1. L12 Pt3Al, -1.2% (001) biaxial strain: HSE06 calculated E_g 0.0 eV